Task: estimate the harmonic free energies on r2SCAN+rVV10//rev-vdW-DF2 result for the iridium (100) surface with adsorbed AlF (periodic surface cell of 1.19 square nanometres) (remark: not checked against measurements; rough, and ignores reactions; a lower bound, as no denser layer was counted).
Answer: equilibrium θ under AlF (10 Pa, 200 °C) 13.4 per nm², equilibrium θ under AlF (10 Pa, 300 °C) 13.4 per nm² and equilibrium θ under AlF (10 Pa, 400 °C) 13.4 per nm²